Simulation summary

We ran vdW-DF on a Sn_{Bi} center in rhombohedral Bi1 Ca2 O6 Sb1 (space group R3) (1 in 4) (remark: doubtful: it includes the strain energy of another functional's geometry) and found that its substitution energy is 0.20 eV.

We ran DFT-r2SCAN on a Hg_{Cd} center in tetragonal Cd1 F6 K2 Na1 (space group I4/m) (1 in 4) and found that its substitution energy is 1.90 eV.

We ran PET-OMat-S (machine-learned potential) on a Re_{Co} center in B2 CoGa (1 in 16) and found that its substitution energy is 1.39 eV.

When a Mg_{Sc} center (8-fold site) in rhombohedral Ir1 Pt2 Sc4 Zn1 (space group R-3m) (1 in 16) is calculated with MACE-MPA-0 (machine-learned potential), the substitution energy is 0.62 eV.

We ran GAM on a Si_{Al} center in tetragonal Al1 Ca2 O4 (space group I4/mmm) (1 in 5) (remark: doubtful: it includes the strain energy of another functional's geometry) and found that its substitution energy is -2.20 eV.

We ran PET-OMat-S (machine-learned potential) on a Ge_{N} center in orthorhombic Ag1 C1 N1 S1 (space group Pnnm) (1 in 8) and found that its substitution energy is 2.83 eV.

We ran DFT-HSE06 on a Sb_{As} center in orthorhombic Al3 As1 B1 P3 (space group Pmm2) (1 in 4) (remark: doubtful: it includes the strain energy of another functional's geometry) and found that its substitution energy is 1.45 eV.

When an Y_{Te} center (site 3 of 3) in monoclinic As2Te3 (1 in 18) is calculated with PET-MAD-S 1.6+D3(BJ) (machine-learned potential), the substitution energy is -2.48 eV.

We ran DFT-HSE06 on a Sn_{Al} center in tetragonal Al1 C2 Hf1 (space group P4/mmm) (1 in 8) and found that its substitution energy is 1.37 eV.

When an Au_{Pd} center in orthorhombic Ag5 Pd1 (space group Cmmm) (1 in 6) is calculated with DFT-r2SCAN (remark: doubtful), the substitution energy is 0.11 eV.

When Ti substituting for Hf in C14 HfMn2 (space group P63/mmc) (1 in 12) is calculated with PET-OMat-S (machine-learned potential), the substitution energy is 0.04 eV.

We ran DFT (LDA) on Te substituting for S in Cu2ZnAsS4 (space group I-42m) (1 in 16) (remark: doubtful: it includes the strain energy of another functional's geometry) and found that its substitution energy is 1.03 eV.

We ran DFT-HSE06 on an I_{Se} center in rhombohedral Ag1 Cu8 Se6 (space group R-3) (1 in 12) (remark: doubtful: the cells may differ in a second way, such as a distortion that only some of them made, so their differences needn't come from the stated change) and found that its substitution energy is -0.59 eV.

When a Se_{O} center (4-fold site) in T′-La2CuO4 (1 in 20) is calculated with DFT-r2SCAN, the substitution energy is 5.67 eV.

When a Ni_{Ir} center in tetragonal Co3 Ir2 (space group I4/mmm) (1 in 10) is calculated with DFT-r2SCAN (remark: doubtful), the substitution energy is 0.03 eV.

When an Ag_{Mn} center in φ-Mn3Al10 (1 in 6) is calculated with DFT-PBEsol, the substitution energy is 1.36 eV.